First-principles data

monoclinic HfO2 (P21/c), S on O's site next to interstitial F; HSE06 (remark: S_O–F_i can rearrange into a lower defect; F_i can rearrange into a lower defect); association energy (energy cost of separating the pair) for S<sub>O</sub><sup>2+</sup> + F<sub>i</sub><sup>-</sup> ⇌ (S<sub>O</sub>–F<sub>i</sub>)<sup>+</sup> 1.97 eV; association energy (energy cost of separating the pair) for S<sub>O</sub><sup>0</sup> + F<sub>i</sub><sup>-</sup> ⇌ (S<sub>O</sub>–F<sub>i</sub>)<sup>-</sup> 0.54 eV
monoclinic ZrO<sub>2</sub> (No. 14), F<sub>i</sub>-Nb<sub>Zr</sub> complex; HSE06 (remark: Nb_Zr–F_i(+2) can rearrange into a lower defect; Nb_Zr–F_i(+2) is lower with its parts further apart; Nb_Zr–F_i can rearrange into a lower defect; the host may rearrange around Nb_Zr–F_i(+2); F_i(+1) can rearrange into a lower defect; F_i can rearrange into a lower defect); association energy (energy cost of separating the pair) for Nb<sub>Zr</sub><sup>+</sup> + F<sub>i</sub><sup>+</sup> ⇌ (Nb<sub>Zr</sub>–F<sub>i</sub>)<sup>2+</sup> -0.16 eV